crystal & symmetry & case & functional & remark & result \\
\hline
BaCu2GeS4(10-14) surface & P3121 & - & the study of adsorption in HSE06 (starting from r2SCAN+rVV10's structures) & - & DFT-HSE06 adsorption energy of atomic hydrogen -1.39 eV \\
ScZrGe4(001) surface & Amm2 & - & the study of adsorption in HSE06 (starting from r2SCAN's structures) & - & DFT-HSE06 adsorption energy of atomic hydrogen -0.12 eV; DFT-HSE06 adsorption energy of atomic sulfur -1.44 eV; ΔΔE_ads(H − S) from HSE06 hybrid DFT 1.33 eV \\
Cu3Be & P4/mmm & (001) surface & the study of adsorption in HSE06 (starting from r2SCAN's structures) & on one of two sides that nearly tie & DFT-HSE06 adsorption energy of atomic hydrogen -0.223 eV \\
Ru2B3(0001) surface & P63/mmc & - & the study of adsorption in HSE06 (starting from r2SCAN's structures) & - & DFT-HSE06 adsorption energy of atomic hydrogen -1.279 eV; energy of adsorption of CO from the Heyd–Scuseria–Ernzerhof (HSE06) functional -2.36 eV; HSE06 adsorption energy difference E_ads(H) − E_ads(CO) 1.08 eV \\
Cu2ZnSiSeS3 & Cm & (010) surface & the study of adsorption in HSE06 (starting from r2SCAN's structures) & at this coverage & DFT-HSE06 adsorption energy of atomic hydrogen 0.79 eV \\
Hf5Sn2 & C2/m & (31-1) surface & the study of adsorption in HSE06 (starting from r2SCAN's structures) & - & DFT-HSE06 adsorption energy of atomic hydrogen -1.363 eV \\
CaCu5(10-10) surface & P6/mmm & - & the study of adsorption in HSE06 (starting from r2SCAN's structures) & - & DFT-HSE06 adsorption energy of atomic hydrogen -0.654 eV \\
PdAu6(10-17) surface & R-3m & - & the study of adsorption in HSE06 (starting from r2SCAN's structures) & - & DFT-HSE06 adsorption energy of atomic hydrogen -0.094 eV \\
CdBeTe2(102) surface & I-42d & - & the study of adsorption in HSE06 (starting from r2SCAN's structures) & - & DFT-HSE06 adsorption energy of atomic hydrogen 1.43 eV \\
SrAg2Si2(112) surface & I4/mmm & - & the study of adsorption in HSE06 (starting from r2SCAN's structures) & - & DFT-HSE06 adsorption energy of atomic hydrogen -0.462 eV; energy of adsorption of CO from the Heyd–Scuseria–Ernzerhof (HSE06) functional -0.55 eV; HSE06 adsorption energy difference E_ads(H) − E_ads(CO) 0.09 eV \\
BaTb2NiO5 & Immm & (010) surface & the study of adsorption in HSE06 (starting from r2SCAN's structures) & - & DFT-HSE06 adsorption energy of atomic hydrogen -0.47 eV \\
Hf4NiN2(130) surface & Cmcm & - & the study of adsorption in HSE06 (starting from r2SCAN's structures) & - & DFT-HSE06 adsorption energy of atomic hydrogen -1.255 eV \\
SrPd3Bi2 & C2/m & (100) surface & the study of adsorption in HSE06 (starting from r2SCAN's structures) & - & DFT-HSE06 adsorption energy of atomic hydrogen -0.17 eV; DFT-HSE06 adsorption energy of atomic sulfur -0.93 eV; ΔΔE_ads(H − S) from HSE06 hybrid DFT 0.76 eV \\
MgZr2Cu(001) surface & P4mm & - & the study of adsorption in HSE06 (starting from r2SCAN's structures) & - & DFT-HSE06 adsorption energy of atomic hydrogen -0.48 eV; DFT-HSE06 adsorption energy of atomic sulfur -2.77 eV; ΔΔE_ads(H − S) from HSE06 hybrid DFT 2.29 eV \\
enargite Cu3AsS4(110) surface & - & - & the study of adsorption in HSE06 (starting from r2SCAN's structures) & at this coverage & DFT-HSE06 adsorption energy of atomic hydrogen 0.39 eV \\
Zr3Ni5(001) surface & Cmcm & - & the study of adsorption in HSE06 (starting from r2SCAN's structures) & - & DFT-HSE06 adsorption energy of atomic hydrogen -1.00 eV; energy of adsorption of OH from the Heyd–Scuseria–Ernzerhof (HSE06) functional -1.856 eV; HSE06 adsorption energy difference E_ads(H) − E_ads(OH) 0.86 eV \\
ScTaN2(10-10) surface & P63/mmc & - & the study of adsorption in HSE06 (starting from r2SCAN's structures) & - & DFT-HSE06 adsorption energy of atomic hydrogen -1.12 eV; DFT-HSE06 adsorption energy of atomic chlorine -2.96 eV; ΔΔE_ads(H − Cl) from HSE06 hybrid DFT 1.85 eV \\
Cu2PSe3 & Imm2 & (101) surface & the study of adsorption in HSE06 (starting from r2SCAN's structures) & - & DFT-HSE06 adsorption energy of atomic hydrogen -0.78 eV \\
TlAg2GaTe4(100) surface & I-4 & - & the study of adsorption in HSE06 (starting from r2SCAN's structures) & at this coverage & DFT-HSE06 adsorption energy of atomic hydrogen 0.47 eV \\
Ba4IrO6(11-20) surface & R-3c & - & the study of adsorption in HSE06 (starting from r2SCAN's structures) & - & DFT-HSE06 adsorption energy of atomic hydrogen -1.10 eV \\
MgCN2(01-12) surface & R-3m & - & the study of adsorption in HSE06 (starting from r2SCAN's structures) & - & DFT-HSE06 adsorption energy of atomic hydrogen 1.66 eV \\
Mo2Ga2C(0001) surface & P63/mmc & - & the study of adsorption in HSE06 (starting from r2SCAN's structures) & - & DFT-HSE06 adsorption energy of atomic hydrogen -0.57 eV; DFT-HSE06 adsorption energy of atomic chlorine -1.45 eV; ΔΔE_ads(H − Cl) from HSE06 hybrid DFT 0.88 eV \\
211 MAX phase Nb2AlC(10-10) surface & - & - & the study of adsorption in HSE06 (starting from r2SCAN's structures) & - & DFT-HSE06 adsorption energy of atomic hydrogen -0.65 eV \\
HfZr & P-6m2 & (10-11) surface & the study of adsorption in HSE06 (starting from r2SCAN's structures) & on one of two sides that nearly tie & DFT-HSE06 adsorption energy of atomic hydrogen -1.25 eV \\